DFT results

formula  space group  case  functional  result  experimental value
Ta<sub>4</sub>W<sub>3</sub>  I4/mmm, no. 139  -  r2SCAN  compression modulus 243 GPa  -
Hf5NiAs3  P63/mcm  -  r2SCAN  mass per unit volume 12.39 g/cm3; signed distance to the hull of all other phases (positive above) 141 meV/atom; cohesive energy (E<sub>coh</sub>) 5.82 eV/atom; D(E<sub>F</sub>) 0.62 per eV per atom  -
lithium metagermanate (Li<sub>2</sub>GeO<sub>3</sub>)  Cmc2<sub>1</sub>, no. 36  -  HSE06+D3  formation enthalpy -2.1 eV/atom  -
LaGeS<sub>3</sub>  P2<sub>1</sub>/c, no. 14  -  r²SCAN+rVV10  compression modulus 51 GPa  -
CeNiO₆Te  P4₂nm  -  r²SCAN+U  volume 13 A^3/atom  -
TaRuSi  Ima2, no. 46  -  r2SCAN  formation enthalpy -0.7 eV/atom  -
Hf<sub>2</sub>Al  I4/mcm, no. 140  (1 1 1) face  r2SCAN  surface energy per unit area 2.1 J/m^2  -
BiGa<sub>2</sub>S<sub>4</sub>  P4/nnc, no. 126  -  G₀W₀@r²SCAN  calculated electronic energy gap E<sub>g</sub> in the G0W0 approximation 3.66 eV  -
ZnGeTeO<sub>6</sub>  P4<sub>2</sub>nm, no. 102  -  r2SCAN  compression modulus 206 GPa  -
CdZn4O5  Cc  (53-2) surface  r2SCAN  surface energy per unit area 1.1 J/m^2  -
C49 titanium disilicide  -  -  r²SCAN-L  mass per unit volume 4.04 g/cm3; D(E<sub>F</sub>) 0.24 per eV per atom  density 3.9 g/cm³ (C49)
CrPd<sub>16</sub>Si<sub>15</sub>  Cm, no. 8  -  r2SCAN  mass per unit volume 7.63 g/cm3; signed distance to the hull of all other phases (positive above) 57 meV/atom; cohesive energy (E<sub>coh</sub>) 4.83 eV/atom; D(E<sub>F</sub>) 0.24 per eV per atom  -